Simulation summary

Calculations on Zr4CuZn in I422 with r²SCAN yield an interband part of Im ε(ω) at a photon energy of 0.5 eV of 109, an interband part of Im ε(ω) at a photon energy of 0.75 eV of 54, an interband part of Im ε(ω) at a photon energy of 1 eV of 47, an interband part of Im ε(ω) at a photon energy of 1.25 eV of 49, an interband part of Im ε(ω) at a photon energy of 1.5 eV of 37 and an interband part of Im ε(ω) at a photon energy of 2 eV of 19. With r²SCAN, we obtain for BaCa6Mg6 in Immm an interband part of Im ε(ω) at a photon energy of 0.5 eV of 99, an interband part of Im ε(ω) at a photon energy of 0.75 eV of 36, an interband part of Im ε(ω) at a photon energy of 1 eV of 20, an interband part of Im ε(ω) at a photon energy of 1.25 eV of 12, an interband part of Im ε(ω) at a photon energy of 1.5 eV of 7.1 and an interband part of Im ε(ω) at a photon energy of 2 eV of 4.7. Calculations on BiMg3N in C2/m with r²SCAN yield an interband part of Im ε(ω) at a photon energy of 3 eV of 9.1 and an interband part of Im ε(ω) at a photon energy of 5 eV of 6.5. Calculations on Sr5Si7 in P-62m with r²SCAN yield an interband part of Im ε(ω) at a photon energy of 3 eV of 17 and an interband part of Im ε(ω) at a photon energy of 5 eV of 7.4.